Q: What does DFT-HSE06 give for Ti3Ir2AuGa2Al (Amm2)?
A: The density of states within about 0.2 eV of the Fermi level is 0.246 states/eV per atom.

Q: What does optB86b-vdW give for TiLi2RbCsSe4 (P2, No. 3) (remark: doubtful: it includes the strain energy of another functional's geometry)?
A: The energy of formation is -1.33 eV/atom.

Q: What does DFT-PBEsol give for chalcopyrite GaCuTe2?
A: The energy of formation is -0.24 eV/atom.
When it is measured, the formation enthalpy is -168.2 kJ/mol.

Task: estimate the SevenNet-l3i5 (machine-learned potential) result for BiCdEuK2Sb (I212121, No. 24) (remark: without LO-TO splitting).
Answer: top optical phonon 129 cm-1

Task: estimate the LAK result for HgCd2SeTe2 (C2, No. 5) (remark: doubtful: it includes the strain energy of another functional's geometry).
Answer: energy of formation -0.37 eV/atom

Q: What does GFN1-xTB (tight binding) give for ZnPt7 (Fm-3m, No. 225) (remark: without LO-TO splitting)?
A: The top optical phonon is 168 cm-1.

Q: What does DFT-HSE06 give for InZr3N (Pm-3m, No. 221) (remark: without LO-TO splitting)?
A: The top optical phonon is 486 cm-1.

Q: What does DFT-PBEsol give for TiSrF6 (R-3m, No. 166) (-2.25% isotropic strain within the (0001) plane)?
A: The energy relative to the unstrained cell is 6.086 meV/atom and the mean in-plane stress, positive in tension is -3.650 GPa.